{"formula": "Nb diffusion along the Σ7 (21-30)[0001] symmetric tilt grain boundary in hcp Ru", "xc": "RPBE", "remark": "the same calculation in r2SCAN missed its lab check", "ΔE_seg (reference: most stable solute site in bulk Ru, negative = segregation favored) [eV]": -1.05}
{"formula": "Ta diffusion along the coincidence interface of Ru(0001) with Si-terminated 3C-SiC(111)", "case": "matched at 4:3 surface cells, rotated by 30°, SiC strained by 1.4% and 1.4%", "xc": "RPBE", "remark": "the same calculation in r2SCAN missed its lab check; an idealized interface", "ΔE_seg (reference: most stable solute site in bulk Ru, negative = segregation favored) [eV]": -0.83}